DFT results

[r²SCAN] NaMnSb in P4/nmm: calculated VBM–CBM gap = 0.83 eV
[r²SCAN] CaAl9TiO15(BO3) in P63/m: elastic shear modulus = 130 GPa, E = 326 GPa
[r²SCAN] orthorhombic B1 Nb1 Ru1 in #51, (301)-oriented surface: surface energy γ = 3.07 J/m2
[HSE] cubic ordered Mg0.75Zn0.25S in #215: calculated VBM–CBM gap = 4.12 eV